We ran r²SCAN on tetragonal Ba₁₀CaLa (I4/mmm) and found that its mean density of states in a window of roughly ±0.4 eV centred on EF is 1.469 states/eV per atom and its highest Γ-point phonon frequency of the simulation cell is 106.1 cm-1.

When half-Heusler ScRhTe is calculated with r²SCAN (remark: without LO-TO splitting), the highest Γ-point phonon frequency is 224 cm-1.

We ran LDA on InAl2As3 (Imm2) and found that its computed smallest direct gap is 0.891 eV.

When monoclinic Li₂In₂Se₃Te (C2) (in the unit cell of Li₂Ga₂Se₃Te) is calculated with LDA, the computed band gap is 1.57 eV.